{"formula": "La2ScMgO", "sg": "P4/mmm", "xc": "r²SCAN", "L* value": 81, "color coordinate a*": -1, "colour coordinate b*": 5, "metric chroma C*ab": 5}
{"formula": "Sc4NiPd2Zn", "sg": "R-3m", "xc": "r²SCAN", "average partial charge on scandium by Bader partitioning [e]": 1.54, "average partial charge on nickel by Bader partitioning [e]": -1.47, "average partial charge on palladium by Bader partitioning [e]": -1.84, "average partial charge on zinc by Bader partitioning [e]": -1.01}
{"formula": "Mg6Sb2PN", "sg": "Fm-3m", "xc": "r²SCAN", "average partial charge on magnesium by Bader partitioning [e]": 1.64, "average partial charge on antimony by Bader partitioning [e]": -2.32, "average partial charge on phosphorus by Bader partitioning [e]": -2.53, "average partial charge on nitrogen by Bader partitioning [e]": -2.67}
{"formula": "K2LaPuS4", "sg": "P2/m", "xc": "r2SCAN+rVV10 shifted to the HSE06 gap", "refractive index extrapolated to infinite wavelength": 2.13, "high-frequency relative permittivity": 4.52, "real part of the complex refractive index at 589 nm": 2.23, "zero-frequency electronic birefringence Δn(0)": 0.176, "refractive-index anisotropy at 589 nm": 0.243, "photon energy hν at the 1 per micron onset of direct absorption [eV]": 2.60}